Simulation summary

Crystal; System; Method; Remark; out-of-plane IR intensity per cell [km/mol]
alpha-cristobalite SiO₂ (101) surface carrying 4.9 × 10¹⁴ single silanols/cm²; "band of the Hf-O stretch of O bonded to Al and Hf (mixed with the Al-O stretch of O bonded to Al and Hf; one mode per cell) at the reacting site after the step Al-O-H* + HfCl4 → Al-O-HfCl3* + HCl (earlier: AlMe3 monomer binds at O-H and loses Me as CH4, then H2O replaces the grafted group's Me with OH, releasing CH4 (twice)), lateral cell size 1.6 nm²"; rev-vdW-DF2; "not checked against measurements; the product may have lower forms"; 49